Simulation summary

| formula | symmetry | system | theory | remark | result | expt. |
|---|---|---|---|---|---|---|
| Zr7CN6 | C2/m | - | r2SCAN meta-GGA | - | unit-cell parameter a 5.645 angstrom; b lattice parameter 3.259 angstrom; length of lattice vector c 18.67 angstrom | - |
| Au2 Ca3 Ga7 | C2/m | neutral Ca interstitial, 36-atom supercell | DFT (PBEsol) | - | electronic DOS in a window of about ±0.4 eV centered on the Fermi energy 0.342 states/eV per atom | - |
| IrNi2Zn4 | I4/mmm | Mn substituting for Ir, 1 in 4 | vdW-DF-C09 | doubtful: it includes the strain energy of another functional's geometry | substitution energy E_sub 1.51 eV | - |
| Al2 Fe8 Si1 | C2/m | - | DFT (PBEsol) | without LO-TO splitting | highest optical phonon frequency at Γ 389 cm^-1 | - |
| Ca5 Se4 Te1 (001) | I4/m | thickness t = 6.0 Å | HSE12+SOC | - | computed smallest direct gap 3.478 eV | - |
| Al2 Mo1 Ti1 (100) | Imm2 | thickness t = 12.2 Å | HSE06 hybrid DFT | doubtful: it includes the strain energy of another functional's geometry | surface energy per unit area 2.22 J m-2 | - |
| Ba2 Cu2 Hf1 S5 | C2/m | - | PBE0-1/3 | - | computed largest energy gap near the Fermi level 2.267 eV; computed gap between the highest occupied and lowest unoccupied levels 2.267 eV | - |
| Ge4 Ni3 Pt1 Ti4 | P-43m | - | DFT (PBEsol) | - | bulk modulus 162 GPa | - |
| Se (selenium) | Pm-3m | (111) slab, thickness t = 12.9 Å | r2SCAN meta-GGA | - | surface energy per unit area 0.32 J m-2 | Se (P3121): mean surface energy 0.291 J/m² (sessile drop) |
| La2IrRh2Hg | C2/m | - | HSE12s | - | electronic DOS in a window of about ±0.4 eV centered on the Fermi energy 0.513 states/eV per atom; energy relative to the composition-weighted average of La2Rh3Hg and La2Ir3Hg in their R-3m forms 1.958 meV per atom | - |
| K2 Mg1 S4 Sn1 | I-42m | - | r2SCAN meta-GGA | - | formation energy per atom -1.24 eV per atom | - |
| Ag1 Au4 Ga2 La1 (11-20) | R-3m | thickness t = 11.1 Å | DFT (PBEsol) | doubtful | electronic DOS in a window of about ±0.2 eV centered on the Fermi energy 0.435 states/eV per atom | - |
| Mo4 S5 Se2 Te1 | Pm | atomically thin sheet, 1 ML | HISS | - | conduction-band effective mass 0.43 m0 | - |
| As5 Ga6 Sb1 | Pm | Ga-site In (site 2 of 6), site fraction 1/24 | HSE06 hybrid DFT | - | computed largest energy gap near the Fermi level 0.704 eV; computed gap between the highest occupied and lowest unoccupied levels 0.704 eV | - |
| LaScCu4 | P6/mmm | (10-10) surface, 14.6 Å film | r²SCAN+rVV10 | - | electronic DOS in a window of about ±0.2 eV centered on the Fermi energy 0.621 states/eV per atom | - |
| Ag1 In1 Pd1 Rh1 | F-43m | - | r²SCAN-L | doubtful: it includes the strain energy of another functional's geometry | formation energy per atom -0.28 eV per atom | - |